| formula | space group | case | theory | remark | energy of formation [eV] |
|---|---|---|---|---|---|
| AuHfPd$_2$ | P4/mmm | neutral antisite palladium on the hafnium sublattice, supercell size: 32 atoms, reference: pure elements | MACE-MPA-0 (machine-learned potential) | - | 1.61 |
| PtRhSi | F$\bar{4}$3m | neutral antisite platinum on the rhodium sublattice, supercell size: 48 atoms, reference: pure elements | LDA | - | -0.06 |
| Mg$_4$N$_8$Ta$_3$Ti | R$\bar{3}$m | neutral magnesium monovacancy (site 2 of 2), supercell size: 32 atoms, reference: pure elements | PBEsol | - | 2.34 |
| CrHg$_5$O$_6$ | C2/c | neutral oxygen monovacancy (site 3 of 3), supercell size: 24 atoms, reference: pure elements | PBEsol | - | 1.39 |
| HfZrCN | P3m1 | neutral Zr-on-Hf antisite (site 1 of 3), 36-atom cell, from the pure elements | HSE06 | doubtful: it includes the strain energy of another functional's geometry | -0.03 |
| Cl$_6$Cu$_2$Sn | - | neutral tin monovacancy in a sheet, supercell size: 36 atoms, reference: pure elements | HSE06 | doubtful: it includes the strain energy of another functional's geometry | 3.51 |
| Cd8SSe7 | P3m1 | neutral Cd vacancy (site 8 of 8), 48-atom cell, from the pure elements | MS2 | doubtful: it includes the strain energy of another functional's geometry | 3.96 |
| GeP$_2$Zr$_4$ | P2$_1$/m | neutral phosphorus monovacancy, supercell size: 28 atoms, reference: pure elements | r2SCAN | - | 3.85 |